Crystal	System	Functional	Remark	Result
the third transition state in the aqueous cleavage of the Si-H bond of Si(GeH3)F2-H (a cluster model of SiGe) by F⁻	3 further explicit waters, etchant at 1 mol/L, associative path; at this point: Si-F forms	B3LYP-D4/C-PCM	-	length of the Si–H bond to the leaving group 1.487 Å; imaginary frequency magnitude 135 cm^-1; internuclear distance of the nascent Si–F bond 2.408 Å; attack angle relative to the bond to the leaving group 173 °
gaseous SiH2(NH2)2	name: diaminosilane	ωB97X-D3(BJ)	-	Si–H distance (center to ligand) 1.490 Å; Si–N distance (center to ligand) 1.714 Å; hydrogen–silicon–hydrogen angle 108 °; smallest H–Si–N bond angle 104 °; largest hydrogen–silicon–nitrogen bond angle 117 °; nitrogen–silicon–nitrogen angle 109 °
the gas-phase ligand exchange SiH(CH3)3 + BH3 → SiH2(CH3)2 + BH2CH3	-	ωB97X-D3(BJ)	-	r(Si–H) for the bond formed in the first product 1.49 Å; MBO(Si–H) for the new bond in the first product 0.95; partial atomic charge (Hirshfeld) on Si in product 1 0.34 e; length of the new boron–carbon bond in the second reaction product 1.56 Å; B-C Mayer BO (bond formed, product 2) 1.16; net charge on B in the second product from Hirshfeld population analysis 0.18 e
the second transition state in the aqueous cleavage of the Si-H bond of SiH(SiH3)2-H (a cluster model of silicon) by F⁻	1 further explicit water, etchant at 1 mol/L, associative path; at this point: Si-H breaks and H transfer	B3LYP-D4/C-PCM	-	length of the Si–H bond to the leaving group 2.447 Å; imaginary frequency magnitude 488 cm^-1
metathesis reaction SiCl4 + BH3 → SiHCl3 + BH2Cl in the gas phase	-	ωB97X-D3(BJ)	-	r(Si–H) for the bond formed in the first product 1.47 Å; MBO(Si–H) for the new bond in the first product 0.94; partial atomic charge (Hirshfeld) on Si in product 1 0.35 e
first transition state in the aqueous oxidation of the Si-H bond of Si(OH)3-H by H2O2	3 further explicit waters, etchant at 1 mol/L, multistep oxidation; at this point: Si-O forms and H transfer	B3LYP-D4/C-PCM	-	length of the Si–H bond to the leaving group 1.486 Å; imaginary frequency magnitude 467 cm^-1; internuclear distance of the nascent Si–O bond 1.940 Å; attack angle relative to the bond to the leaving group 78 °
the first transition state in the aqueous cleavage of the Si-H bond of Si(GeH3)2(SiH3)-H (a cluster model of SiGe) by water	3 further explicit waters, in pure water, associative path; at this point: Si-O forms and 2 H transfers	B3LYP-D4/C-PCM	-	length of the Si–H bond to the leaving group 1.491 Å; imaginary frequency magnitude 399 cm^-1; internuclear distance of the nascent Si–O bond 1.860 Å; attack angle relative to the bond to the leaving group 92 °
transition state of the gas-phase oxidative addition Rh(acac)(cod) + SiH2Cl2 → RhH(SiHCl2)(acac)(cod)	singlet path; acac: acetylacetonate, cod: 1,5-cyclooctadiene	ωB97X-D3(BJ)	-	breaking Si–H bond length 1.50 Å; bond order (Mayer) of the Si–H bond undergoing cleavage 0.77; distance between the Rh and Si atoms of the bond being made 2.72 Å; Mayer bond order of the forming Rh-Si bond 0.29; distance between the Rh and H atoms of the bond being made 1.96 Å; Mayer bond order of the forming Rh-H bond 0.19
gaseous Si3H8⁻	doublet, anion of: trisilane	ωB97X-D3(BJ)	the ion is at best metastable	Si–H distance (center to ligand) 1.507 Å; Si-Si distance (center to ligand) 2.437 Å; H-Si-H angle (at the central atom) 104 degrees; H-Si-Si angle (at the central atom) 100 degrees; Si-Si-Si angle (at the central atom) 146 degrees
MoO2I2 + SiH4 → MoH(O)(SiH3O)I2 (addition, gas phase)	-	ωB97X-D3(BJ)	-	distance in the product between the formerly bonded Si and H atoms 4.07 Å; Mayer bond order of the broken Si-H bond in the product 0.00; d(Mo–H) of the new bond in the product 1.66 Å; BO_Mayer(Mo–H) of the new bond in the product 0.88; d(Si–O) of the new bond in the product 1.67 Å; BO_Mayer(Si–O) of the new bond in the product 0.95
intermediate in the aqueous cleavage of the Si-H bond of SiH(SiH3)2-H (a cluster model of silicon) by water	3 further explicit waters, in pure water, associative path; at this point: adduct	B3LYP-D4/C-PCM	-	length of the Si–H bond to the leaving group 1.495 Å; Si–O bond distance (new bond) 1.972 Å; angle of the new bond relative to the bond to the leaving group 84 °
the second intermediate in the aqueous cleavage of the Si-H bond of SiH2(GeH3)-H (a cluster model of SiGe) by OH⁻	3 further explicit waters, etchant at 1 mol/L, associative path; at this point: with the bond broken and a new group on the center	B3LYP-D4/C-PCM	-	length of the Si–H bond to the leaving group 3.436 Å; Si–O bond distance (new bond) 1.652 Å; angle of the new bond relative to the bond to the leaving group 37 °
first transition state in the aqueous cleavage of the Si-H bond of Si(GeH3)2(OH)-H (a cluster model of SiGe) by HF	3 further explicit waters, etchant at 1 mol/L, associative path; at this point: Si-F forms and 2 H transfers	B3LYP-D4/C-PCM	-	length of the Si–H bond to the leaving group 1.481 Å; imaginary frequency magnitude 537 cm^-1; internuclear distance of the nascent Si–F bond 2.001 Å; attack angle relative to the bond to the leaving group 82 °
metathesis reaction SiH2I2 + SiH2Cl2 → SiHClI2 + SiH3Cl in the gas phase	-	ωB97X-D3(BJ)	-	distance between the Si and H atoms of the reacting bond in the first reactant 1.48 Å; Mayer bond order in reactant 1 of the Si–H bond involved in the reaction 0.94; first reactant's Hirshfeld charge on silicon 0.24 e; second reactant's reacting Si–Cl bond length 2.04 Å; Mayer bond index for the Si-Cl bond that reacts in the second reactant 1.18; Hirshfeld charge of the silicon atom in the second reactant 0.35 e
fourth transition state in the aqueous oxidation of the Si-H bond of SiHF2-H by HO2⁻	3 further explicit waters, etchant at 1 mol/L, multistep oxidation; at this point: 4 H transfers	B3LYP-D4/C-PCM	-	length of the Si–H bond to the leaving group 1.476 Å; imaginary frequency magnitude 898 cm^-1
product complex of the gas-phase ligand exchange SiHCl3 + Al(N(CH3)2)3 → SiCl3N(CH3)2 + AlH(N(CH3)2)2	in the singlet electronic state	ωB97X-D3(BJ)	-	scissile Si–H bond distance 3.64 Å; Si–H Mayer BO (bond cleaved in the reaction) 0.00; scissile Al–N bond distance 2.12 Å; Al–N Mayer BO (bond cleaved in the reaction) 0.41; Si-N bond distance (bond that forms during the reaction) 1.76 Å; MBO of the Si–N bond that forms in the reaction 1.03
gaseous SiH3Cl	name: chlorosilane	ωB97X-D3(BJ)	-	Si–H distance (center to ligand) 1.477 Å; internuclear separation R(Si–Cl) 2.054 Å; bond angle ∠(Cl–Si–H) 108 °; hydrogen–silicon–hydrogen angle 110 °
first transition state in the aqueous cleavage of the Si-H bond of Si(SiH3)F2-H (a cluster model of silicon) by water	3 further explicit waters, in pure water, associative path; at this point: Si-O forms and 2 H transfers	B3LYP-D4/C-PCM	-	length of the Si–H bond to the leaving group 1.486 Å; imaginary frequency magnitude 549 cm^-1; internuclear distance of the nascent Si–O bond 1.821 Å; attack angle relative to the bond to the leaving group 92 °
intermediate in the aqueous cleavage of the Si-H bond of Si(SiH3)2(OH)-H (a cluster model of silicon) by HF	3 further explicit waters, etchant at 1 mol/L, associative path; at this point: adduct	B3LYP-D4/C-PCM	-	length of the Si–H bond to the leaving group 1.483 Å; Si–F bond distance (new bond) 1.943 Å; angle of the new bond relative to the bond to the leaving group 84 °
intermediate in the aqueous cleavage of the Si-H bond of Si(GeH3)(SiH3)2-H (a cluster model of SiGe) by OH⁻	3 further explicit waters, etchant at 1 mol/L, associative path; at this point: adduct	B3LYP-D4/C-PCM	-	length of the Si–H bond to the leaving group 1.483 Å; Si–O bond distance (new bond) 1.778 Å; angle of the new bond relative to the bond to the leaving group 94 °
intermediate in the aqueous cleavage of the Si-H bond of Si(OH)2F-H by water	3 further explicit waters, in pure water, associative path; at this point: adduct	B3LYP-D4/C-PCM	-	length of the Si–H bond to the leaving group 1.484 Å
first transition state in the aqueous oxidation of the Si-H bond of Si(SiH3)2(OH)-H (a cluster model of silicon) by HO2⁻	3 further explicit waters, etchant at 1 mol/L, multistep oxidation; at this point: Si-O forms	B3LYP-D4/C-PCM	-	length of the Si–H bond to the leaving group 1.515 Å; imaginary frequency magnitude 87 cm^-1; internuclear distance of the nascent Si–O bond 2.327 Å; attack angle relative to the bond to the leaving group 177 °
gaseous SiH⁻	triplet, anion of: silylidyne radical	ωB97X-D3(BJ)	-	internuclear separation R(Si–H) 1.552 Å
first transition state in the aqueous oxidation of the Si-H bond of SiH2F-H by HO2⁻	3 further explicit waters, etchant at 1 mol/L, multistep oxidation; at this point: Si-O forms	B3LYP-D4/C-PCM	-	length of the Si–H bond to the leaving group 1.473 Å; imaginary frequency magnitude 36 cm^-1; internuclear distance of the nascent Si–O bond 2.716 Å; attack angle relative to the bond to the leaving group 76 °